Sr2Pt4Sn3Bi [P-4m2, no. 115] by r2SCAN => reflectance (450 nm) 45 %, reflectance (550 nm) 59 %, reflectance (633 nm) 64 %, reflectance (650 nm) 64 %
CaMgPt [Pnma] by r2SCAN => field gradient Vzz (Ca) 1.47 ×10²¹ V/m², field gradient's asymmetry (Ca) 0.19, quadrupole coupling size (Ca) 1.45 MHz, highest NQR line (Ca) 0.309 MHz, field gradient Vzz (Mg) -0.37 ×10²¹ V/m², field gradient's asymmetry (Mg) 0.14
Rh6Sn5B2 [P-62m, no. 189] by r2SCAN => unscreened plasma energy of free electrons 3.50 eV, least unscreened plasma energy over polarisations 3.34 eV, sunlight absorbed by an opaque piece 47 %, daylight through a 10 nm film 28 %, mean interband ε2 from 800 to 2500 nm 33
YMn6Ge6 [Immm] by r2SCAN => computed band gap 0.00 eV
SrIn2SnCl6 [R3, no. 146] by r2SCAN+rVV10 => electrons per atom (filled shells, In 5s) 1.9, band centre from the valence band top (filled shells, In 5s) -2.09 eV, electrons per atom (filled shells, In 5p) 0.9, electrons per atom (filled shells, Sn 5s) 1.9, band centre from the valence band top (filled shells, Sn 5s) -4.84 eV, electrons per atom (filled shells, Sn 5p) 1.3
Sc2Co3Ge5 [C2/c] by r2SCAN => states at the Fermi level per eV per atom of its element (Sc 3d) 0.45, states at the Fermi level per eV per atom of its element (Co 3d) 0.54, states at the Fermi level per eV per atom of its element (Ge 4s) 0.017, states at the Fermi level per eV per atom of its element (Ge 4p) 0.15
Li5La5Si4N12 [P-4b2, no. 117] by r2SCAN => shear modulus 77.0 GPa, Young's modulus 195 GPa, Poisson ratio 0.26, density 4.92 g/cm³, hydrostatic bulk modulus 137 GPa, universal anisotropy index 0.03
Y2NiZn7 [P-4m2, no. 115] by r2SCAN => field gradient Vzz (Y) 2.74 ×10²¹ V/m², field gradient's asymmetry (Y) 0.38, field gradient Vzz (Ni) -2.46 ×10²¹ V/m², field gradient's asymmetry (Ni) 0.00, quadrupole coupling size (Ni) 9.63 MHz, highest NQR line (Ni) 4.82 MHz